Simulation summary

Formula	System	Method	Remark	Energy to split into adsorbed clusters of 4 and 2 atoms [eV]	Energy to split into adsorbed clusters of 3 and 3 atoms [eV]
6-atom rhodium nucleus on the surface of monolayer MoSe2	most stable cluster geometry obtained, surface reaction not included	rev-vdW-DF2	the same calculation in r2SCAN+rVV10 missed its lab check; rests on an intact structure that is metastable against reacting with the surface	2.60	3.36